Computed values

In the lab, Pa (I4/mmm) shows a cohesive energy of 570 kJ/mol (enthalpy of atomisation). In the lab, Pa (α, I4/mmm) shows a density of 15.37 g/cm³ (298 K).
Task: estimate the r2SCAN meta-GGA result for fcc Pa.
Answer: density 15.28 g/cm³, energy above competing phases 32 meV/atom, cohesive energy 6.34 eV/atom and states at Fermi level 1.51 per eV per atom

Q: What does DFT (PBE) give for UB (space group C2/m)?
A: The density is 15.57 g/cm³, the energy above competing phases is 47 meV/atom, the cohesive energy is 6.66 eV/atom and the states at Fermi level is 1.01 per eV per atom.

Task: estimate the r2SCAN meta-GGA result for the Lu-Mn-Ga compound LuMnGa (space group P4/nmm, no. 129).
Answer: density 8.53 g/cm³, cohesive energy 3.94 eV/atom and states at Fermi level 0.43 per eV per atom

Task: estimate the r2SCAN+rVV10 result for Cd₃GaSb₃ (cadmium gallium antimonide) (space group P4₂/ncm, no. 138).
Answer: density 6.10 g/cm³, energy above competing phases 126 meV/atom, cohesive energy 2.18 eV/atom and states at Fermi level 0.19 per eV per atom

Task: estimate the r2SCAN meta-GGA result for Ba₃Sn₂O₅(OH)₄ (space group C2/m, no. 12).
Answer: density 6.10 g/cm³, energy above competing phases 40 meV/atom and cohesive energy 4.69 eV/atom

Q: What does r2SCAN meta-GGA give for the Ru-Pd-Pt-Pb compound Ru₂PdPt₆Pb (space group I4/mmm, no. 139)?
A: The density is 17.93 g/cm³, the cohesive energy is 5.40 eV/atom and the states at Fermi level is 0.856 per eV per atom.

Q: What does r2SCAN meta-GGA give for BaAc₂Si₂O₈ (space group R3̄, no. 148)?
A: The density is 7.07 g/cm³ and the cohesive energy is 6.62 eV/atom.

Task: estimate the r2SCAN+rVV10 result for Cs₃BO₃ (space group P6₃/m, no. 176).
Answer: density 4.73 g/cm³ and cohesive energy 4.53 eV/atom

Task: estimate the DFT (PBE) result for Mg5Hg3 (space group P63/mcm).
Answer: density 6.73 g/cm³, energy above competing phases -1 meV/atom, cohesive energy 1.22 eV/atom and states at Fermi level 0.29 per eV per atom

Q: What does r2SCAN+D4 give for SOF2 (space group P212121)?
A: The density is 2.32 g/cm³ and the energy above competing phases is -32 meV/atom.

Experimentally, Cs2PtCl6 (Fm-3m) has a density of 4.197 g/cm³.
Q: What does DFT (PBE) give for Cs2PtCl6 (space group Fm-3m)?
A: The density is 3.76 g/cm³, the energy above competing phases is -166 meV/atom and the cohesive energy is 3.04 eV/atom.

Q: What does r2SCAN+rVV10 give for Lu₂O₂(SO₄) (space group C2/c, no. 15)?
A: The density is 7.97 g/cm³, the energy above competing phases is -49 meV/atom and the cohesive energy is 6.22 eV/atom.

Q: What does rev-vdW-DF2 give for CaBi2Te2S2 (space group R-3m)?
A: The density is 6.22 g/cm³.

Task: estimate the r2SCAN meta-GGA result for the Li-Sm-Hg-Tl compound Li₄SmHgTl₄ (space group P4/m, no. 83).
Answer: density 9.05 g/cm³, energy above competing phases 39 meV/atom and states at Fermi level 0.43 per eV per atom

Task: estimate the r2SCAN meta-GGA result for InMoF₆ (indium molybdenum fluoride) (space group R3̄, no. 148).
Answer: density 4.69 g/cm³, energy above competing phases 7 meV/atom and cohesive energy 4.36 eV/atom

Experimentally, PdTe (P63/mmc) has a density of 9.18 g/cm³ (kotulskite, nickeline type) and a cohesive energy of 626 kJ/mol (heats of formation).
Q: What does r2SCAN meta-GGA give for hexagonal PdTe?
A: The density is 8.94 g/cm³, the energy above competing phases is 23 meV/atom, the cohesive energy is 3.54 eV/atom and the states at Fermi level is 0.53 per eV per atom.

Task: estimate the DFT (PBE) result for the Mg-Au-In-Ga compound Mg₃Au₂In₃Ga (space group I4mm, no. 107).
Answer: density 7.53 g/cm³, energy above competing phases 28 meV/atom, cohesive energy 2.53 eV/atom and states at Fermi level 0.35 per eV per atom

Q: What does r2SCAN+rVV10 give for NaAgMnI₄ (sodium silver manganese iodide) (space group I4̄, no. 82)?
A: The density is 4.32 g/cm³, the energy above competing phases is 63 meV/atom and the cohesive energy is 2.72 eV/atom.

Q: What does r2SCAN meta-GGA give for SrTiN₂ (strontium titanium nitride) (space group P4/nmm, no. 129)?
A: The density is 4.68 g/cm³ and the cohesive energy is 5.62 eV/atom.

Task: estimate the r2SCAN+rVV10 result for LiAg2SbS3 (space group Cc).
Answer: density 4.97 g/cm³ and cohesive energy 3.33 eV/atom

Q: What does r2SCAN+U give for K₂Li₃Mn₄O₁₀ (potassium lithium manganese oxide) (space group P1, no. 1)?
A: The density is 3.50 g/cm³.

Q: What does DFT (PBE) give for Mg2ZnF6 (space group I41/amd)?
A: The density is 3.25 g/cm³, the energy above competing phases is 24 meV/atom and the cohesive energy is 4.32 eV/atom.

Measurements on BaCoFe6O11 (R-3m) find a density of 5.4 g/cm³ (Y-type).
Task: estimate the r2SCAN+U result for BaCoFe₆O₁₁ (barium cobalt iron oxide) (space group R3̄m, no. 166).
Answer: density 5.37 g/cm³ and energy above competing phases 29 meV/atom

Task: estimate the HSEsol result for SrAuAs (strontium gold arsenide) (space group P6₃/mmc, no. 194).
Answer: density 8.29 g/cm³ and energy above competing phases -142 meV/atom